[MACE-MPA-0 (machine-learned potential)] Mg₄ZrNb₃N₈ [R-3m], point defect Pb_Nb, 1 in 6: ΔE_sub = 5.46 eV
[PET-OMat-S (machine-learned potential)] V₄AgTe₈ [I-4m2], point defect S_Te (4-fold site), 1 in 16: ΔE_sub = -0.27 eV
[r²SCAN] Rb2AgCoCl6 [Fm-3m], S substituting for Cl, 1 in 24 (remark: doubtful: the run may have ended in a false, metastable or unconverged electronic or spin state): ΔE_sub = 1.99 eV
[PBEsol] RuPS [P2₁/c], point defect Se_S, 1 in 12: ΔE_sub = 0.64 eV
[r²SCAN] 1T-NbS₂, point defect Pt_Nb, 1 in 9 (remark: doubtful: it includes the strain energy of another functional's geometry): ΔE_sub = 2.89 eV
[PET-OMAD-S (machine-learned potential)] SrNiSi₃ [I4mm], point defect Ge_Si (5-fold site), 1 in 27: ΔE_sub = 0.00 eV
[HSE06] HfNi2ZnAl4 [I4/mmm], Ta substituting for Hf, 1 in 4: ΔE_sub = 0.33 eV
[PBEsol] In₂S₂Se [C2/c], point defect Pb_In, 1 in 12: ΔE_sub = 1.14 eV